Computed values

near-interface carbon interstitial in SiO2/4H-SiC(11-20), 0.8 Å into the amorphous SiO2 from interface 1, bonded to 1 C + 1 O at charge +2, bonded to 1 C + 1 O + 1 Si at charge 0 by hybrid DFT (HSE06) (remark: one site in one model) -> net spin moment, q = +1 1 μB, length of the shortest bond formed by the C atom, with O, charge state +1 1.173 Å, IAO charge of the C atom, charge state +1 0.25 e, max. Hirshfeld spin per atom (C, q = +1) 0.38 μB
V_O with added N near the a-Al2O3/a-InGaZnO4 interface, 0.6 Å from interface 1 on the amorphous Al2O3 side by hybrid DFT (HSE06) (remark: one site in one model) -> net spin moment, q = +2 1 μB, length of the shortest bond formed by the N atom, with O, charge state +2 1.321 Å, IAO charge of the N atom, charge state +2 -0.28 e, max. Hirshfeld spin per atom (N, q = +2) 0.61 μB
near-interfacial O vacancy with incorporated hydrogen and fluorine in the all-amorphous SiO2/InGaZnO4 heterostructure (model no. 2), 1.2 Å from interface 1 on the amorphous InGaZnO4 side by hybrid DFT (HSE06) (remark: one site in one model) -> net spin moment, q = +2 0.00 μB